{"formula": "Ba2 O6 Sn1 Zr1", "sg": "Fm-3m", "case": "neutral Sn on the Zr site, 40 atoms per supercell, pure elements as reference", "xc": "LAK", "remark": "doubtful: it includes the strain energy of another functional's geometry", "energy of formation [eV]": 5.63}
{"formula": "vacancy-ordered double perovskite Rb2WCl6", "sg": "Fm-3m", "case": "neutral Rb interstitial, 36-atom cell, from the pure elements", "xc": "SCAN", "remark": "doubtful: it includes the strain energy of another functional's geometry", "energy of formation [eV]": -0.19}
{"formula": "B20 CoSi", "case": "neutral Si on the Co site, cobalt-rich, 32 atoms/cell", "xc": "DFT (PBEsol)", "energy of formation [eV]": 4.97}
{"formula": "Zr3TiN4", "sg": "P4/mmm", "case": "neutral Zr vacancy (site 1 of 2), under +0.75% of biaxial strain in the (001) plane, 32-atom cell, from the pure elements", "xc": "DFT (PBE)", "energy of formation [eV]": 3.00}
{"formula": "Re1 Ta1", "sg": "Cmmm", "case": "neutral Re monovacancy, rhenium-rich, 32 atoms/cell", "xc": "DFT-LDA", "energy of formation [eV]": 3.16}
{"formula": "molybdenite (MoS2)", "sg": "P63/mmc", "case": "neutral Mo monovacancy, +1% biaxial (0001) strain, 24-atom supercell, Mo-rich conditions", "xc": "DFT (PBEsol)", "remark": "doubtful: it includes the strain energy of another functional's geometry", "energy of formation [eV]": 6.98}
{"formula": "Nb2 O5", "case": "neutral O monovacancy (site 4 of 5) in a sheet, oxygen-rich, 28 atoms/cell", "xc": "DFT (PBEsol)", "energy of formation [eV]": 5.07}
{"formula": "C15 LaRu2", "sg": "Fd-3m", "case": "neutral La monovacancy, ruthenium-rich, 24 atoms/cell", "xc": "PET-OMat-S (machine-learned potential)", "energy of formation [eV]": 3.09}
{"formula": "Al1 La1 Si1", "sg": "I41md", "case": "neutral Si on the Al site, 30 atoms per supercell, pure elements as reference", "xc": "DFT (PBEsol)", "energy of formation [eV]": 0.11}
{"formula": "Cd1 Mg1 O3 Zn1", "sg": "P-3m1", "case": "neutral Cd on the Mg site, 48 atoms per supercell, pure elements as reference", "xc": "DFT-LDA", "remark": "doubtful: it includes the strain energy of another functional's geometry", "energy of formation [eV]": 3.47}
{"formula": "Al5 Cu1 Mo1 W1", "sg": "P4/mmm", "case": "neutral Al on the W site, 32 atoms per supercell, pure elements as reference", "xc": "DFT (PBE)", "energy of formation [eV]": 1.47}
{"formula": "K3B2Nb3O12", "sg": "P-62m", "case": "neutral B vacancy, 40-atom cell, from the pure elements", "xc": "DFT (PBE)", "energy of formation [eV]": 10.35}
{"formula": "O2 Si1", "sg": "P6322", "case": "neutral O monovacancy (site 1 of 2), oxygen-rich, 36 atoms/cell", "xc": "DFT (PBEsol)", "remark": "doubtful: the cell's symmetry or starting geometry may have kept it from a lower structure", "energy of formation [eV]": 5.18}
{"formula": "Cu4 Mg1 Sn1", "sg": "F-43m", "case": "neutral Sn monovacancy, 24 atoms per supercell, pure elements as reference", "xc": "DFT-LDA", "remark": "doubtful: it includes the strain energy of another functional's geometry", "energy of formation [eV]": 2.33}
{"formula": "ordered W0.25Mo0.75Te2", "sg": "P-6m2", "case": "neutral Mo monovacancy (site 2 of 2), 36 atoms per supercell, pure elements as reference", "xc": "MACE-MPA-0 (machine-learned potential)", "remark": "doubtful: it includes the strain energy of another functional's geometry", "energy of formation [eV]": 2.05}
{"formula": "C", "sg": "Fd-3m", "case": "neutral Li interstitial, 32 atoms per supercell, pure elements as reference", "xc": "r2SCAN meta-GGA", "energy of formation [eV]": 8.67}
{"formula": "Bi1 Na1 O6 Ti2", "sg": "R3", "case": "neutral Ti monovacancy (6-fold site), 30 atoms per supercell, pure elements as reference", "xc": "DFT-LDA", "remark": "doubtful: it includes the strain energy of another functional's geometry", "energy of formation [eV]": 13.91}
{"formula": "ordered In0.25Ga0.75As", "sg": "Amm2", "case": "neutral As monovacancy (next to 4 Ga), 32 atoms per supercell, pure elements as reference", "xc": "DFT (PBE)", "energy of formation [eV]": 3.11}
{"formula": "ordered SnSe0.5Te0.5", "sg": "R-3m", "case": "neutral Sn monovacancy, 28 atoms per supercell, pure elements as reference", "xc": "DFT (PBEsol)", "energy of formation [eV]": 0.97}
{"formula": "Al8 K1 La1", "sg": "C2/m", "case": "neutral Al monovacancy (site 3 of 4), 30 atoms per supercell, pure elements as reference", "xc": "DFT (PBE)", "energy of formation [eV]": 0.84}
{"formula": "O4 Si1 Zn2", "sg": "I-42d", "case": "neutral Cu interstitial, 28 atoms per supercell, pure elements as reference", "xc": "MS2", "remark": "doubtful: it includes the strain energy of another functional's geometry", "energy of formation [eV]": 3.68}
{"formula": "half-Heusler IrMnSb", "sg": "F-43m", "case": "neutral Ir vacancy, 24-atom cell, from the pure elements", "xc": "PET-OMat-S (machine-learned potential)", "energy of formation [eV]": 1.28}
{"formula": "Mo1 Se1 Te1", "sg": "P3m1", "case": "neutral Se monovacancy (site 1 of 4), 36 atoms per supercell, pure elements as reference", "xc": "rev-vdW-DF2", "energy of formation [eV]": 3.15}
{"formula": "ordered Hf0.8Zr0.2C", "sg": "R-3m", "case": "neutral Hf monovacancy (site 1 of 2), 30 atoms per supercell, pure elements as reference", "xc": "DFT (PBE)", "energy of formation [eV]": 9.45}
{"formula": "ordered Pt2Ge0.5Si0.5", "sg": "C2/m", "case": "neutral Pt on the Si site, 24 atoms per supercell, pure elements as reference", "xc": "vdW-DF-C09", "remark": "doubtful: it includes the strain energy of another functional's geometry", "energy of formation [eV]": 3.86}
{"formula": "SnSSe", "sg": "I41md", "case": "neutral H interstitial, 24-atom cell, from the pure elements", "xc": "PET-OMat-S (machine-learned potential)", "energy of formation [eV]": 0.26}
{"formula": "Al2 In1 O6 Sc1", "sg": "R3", "case": "neutral Al monovacancy (site 2 of 2), 40 atoms per supercell, pure elements as reference", "xc": "MACE-MPA-0 (machine-learned potential)", "energy of formation [eV]": 11.10}
{"formula": "wurtzite GaN", "sg": "P63mc", "case": "neutral Ga self-interstitial, +0.75% biaxial (0001) strain, 36-atom supercell, N-rich conditions", "xc": "PW91", "remark": "doubtful: it includes the strain energy of another functional's geometry", "energy of formation [eV]": 9.67}
{"formula": "ordered Sn0.125Ge0.875", "sg": "Amm2", "case": "neutral Sn monovacancy, tin-rich, 32 atoms/cell", "xc": "optB88-vdW", "remark": "doubtful: it includes the strain energy of another functional's geometry", "energy of formation [eV]": 1.11}
{"formula": "ordered Mg2Ge0.5Si0.5O4", "sg": "P3m1", "case": "neutral O monovacancy (site 2 of 4), 28 atoms per supercell, pure elements as reference", "xc": "MACE-MPA-0 (machine-learned potential)", "energy of formation [eV]": 6.35}
{"formula": "Ir1 Zr2", "sg": "I4/mcm", "case": "neutral Zr on the Ir site, zirconium-rich, 24 atoms/cell", "xc": "DFT (PBEsol)", "energy of formation [eV]": 1.09}
{"formula": "F6 Ge1 K2", "sg": "P-3", "case": "neutral K monovacancy, 27 atoms per supercell, pure elements as reference", "xc": "DFT (PBEsol)", "energy of formation [eV]": 7.05}